Calculated properties

DFT-LDA predicts that a two-dimensional crystal of B$_{2}$S$_{2}$Te (bilayer, 0° twist, S over deeper-lying S) has a calculated band gap of 0.00 eV.

GW (G₀W₀@PBEsol) gives anatase HfO2 in I41/amd a calculated band gap of 6.50 eV. When HfO2 (monoclinic, P21/c) is measured, the band gap is 5.7 eV.